Relaxed structures from a DFT study of a recoiling As atom in AlAs (F-43m); bonded to 4 Al, 144-atom cell at 0 K, 48° from pointing at a bonded neighbour, on a line that passes 1.6 Å from the Al atom 4.4 Å ahead

They can include metastable forms, forms that only their symmetry keeps from distorting, and reference structures, such as a clean host or a free molecule. Many lattices were held, and may come from another functional. Learned potentials proposed many of the starting structures, and made any amorphous part.

A supercell after a recoil (72 Al and 72 As atoms), relaxed in r2SCAN:
144
Lattice="11.3525 -8.5144 -8.5144 11.3525 -8.5144 8.5144 -11.3525 -8.5144 8.5144" pbc="T T T"
Al 8.583 -8.636 -5.611
As 7.145 -10.067 -4.224
As 12.856 -10.032 -4.234
Al 8.572 -11.47 -2.822
Al 14.345 -11.328 -2.753
Al 5.699 -8.645 -2.841
Al 11.411 -8.63 -2.83
As 7.143 -12.892 -1.418
As 12.918 -12.858 -1.426
As 4.282 -10.059 -1.418
As 10.01 -10.065 -1.409
As 7.114 -7.239 -1.417
As 4.312 -4.338 -1.421
As 16.515 -14.858 -1.043
Al 14.261 -14.374 -0.016
Al 2.866 -14.31 -0.014
Al 8.579 -14.293 -0.003
Al 0.039 -11.466 -0.009
Al 5.713 -11.477 -0.007
Al 11.438 -11.497 -0.002
Al 2.873 -8.614 -0.011
Al 8.567 -8.642 -0.015
Al 0.018 -5.763 -0.012
Al 5.724 -5.775 -0.016
Al 2.874 -2.926 -0.015
Al 0.008 -0.103 -0.002
As 1.44 -15.719 1.403
As 7.148 -15.708 1.412
As -1.386 -12.88 1.413
As 4.297 -12.918 1.401
As 9.985 -12.874 1.427
As 7.134 -10.05 1.402
As 12.87 -10.055 1.382
As 1.457 -10.045 1.399
As -1.42 -7.194 1.381
As 4.293 -7.177 1.404
As 1.458 -4.349 1.404
As -1.375 -1.528 1.444
As 18.534 -15.757 1.498
As 12.764 -15.676 1.502
As 15.575 -12.865 1.501
Al 2.868 -17.123 2.817
Al 14.233 -17.136 2.834
Al 0.03 -14.31 2.831
Al 5.729 -14.309 2.84
Al -2.814 -11.47 2.826
Al 2.876 -11.494 2.788
Al 8.553 -11.459 2.83
Al -0.001 -8.621 2.771
Al 5.708 -8.613 2.79
Al 11.414 -8.627 2.804
Al -2.794 -5.769 2.834
Al 2.883 -5.753 2.822
Al 8.542 -17.115 2.854
Al 11.355 -14.288 2.9
Al 17.086 -14.309 2.853
Al 14.234 -11.415 2.914
Al 0.062 -2.947 2.852
As 7.192 -7.207 4.148
As 1.449 -12.889 4.231
As 4.301 -10.08 4.171
As -1.397 -10.041 4.223
As 9.975 -10.031 4.235
As 1.406 -7.183 4.159
As 4.299 -4.256 4.217
As 12.819 -18.552 4.259
As 7.092 -18.537 4.274
As -1.353 -15.723 4.291
As 4.278 -15.728 4.26
As 9.936 -15.708 4.302
As 15.647 -15.714 4.265
As -4.215 -12.877 4.268
As 7.121 -12.87 4.258
As 12.793 -12.853 4.287
As -4.204 -7.196 4.252
As -1.361 -4.364 4.262
Al 2.633 -8.844 5.437
Al 5.942 -5.571 5.428
Al 8.677 -19.84 5.627
Al -0.072 -11.566 5.633
Al 14.221 -19.992 5.669
Al 5.596 -17.202 5.71
Al 11.438 -17.089 5.67
Al -2.831 -14.342 5.68
Al 2.882 -14.274 5.663
Al 8.491 -14.315 5.692
Al 14.248 -14.269 5.673
Al 11.355 -11.455 5.686
Al -5.61 -11.439 5.687
Al 5.702 -11.435 5.673
Al -2.765 -8.599 5.669
Al 8.541 -8.606 5.658
Al -5.634 -5.8 5.683
Al 0.094 -5.76 5.67
As 7.3 -21.237 7.022
As 12.798 -21.405 7.086
As 10.042 -18.482 7.101
As 7.043 -15.766 7.099
As 1.514 -15.743 7.072
As 12.831 -15.673 7.098
As -1.422 -12.956 7.103
As 4.292 -12.857 7.091
As 9.915 -12.872 7.104
As 1.292 -10.189 7.058
As -4.181 -10.019 7.092
As 7.104 -9.996 7.083
As 12.783 -10.033 7.096
As -7.056 -7.204 7.098
As -1.334 -7.178 7.091
As 3.437 -8.066 7.472
Al 2.946 -17.204 8.417
Al 8.528 -22.821 8.53
Al 8.532 -17.136 8.485
Al 0.087 -14.312 8.502
Al 5.7 -14.279 8.52
Al -2.774 -11.452 8.509
Al 2.89 -11.409 8.507
Al 8.518 -11.422 8.523
Al -5.62 -8.607 8.498
Al 0.067 -8.609 8.525
Al 5.68 -8.568 8.512
Al 5.811 -20.163 8.625
As 7.101 -18.548 9.912
As 4.302 -15.761 9.892
As -1.342 -15.729 9.89
As -4.207 -12.866 9.91
As 1.484 -12.872 9.914
As 7.126 -12.873 9.944
As -7.056 -10.006 9.9
As -1.383 -10.025 9.948
As 4.344 -10.071 10.003
Al -2.749 -14.288 11.284
Al 2.864 -14.324 11.329
Al -5.629 -11.419 11.291
Al 0.064 -11.45 11.334
Al 5.712 -17.128 11.368
Al 5.707 -11.496 11.412
As -1.365 -12.862 12.739
As 4.308 -18.518 12.816
As 1.449 -15.724 12.763
As 4.284 -12.933 12.785
Al 2.863 -17.122 14.208
Al 0.023 -14.295 14.177
As -1.404 -15.705 15.599
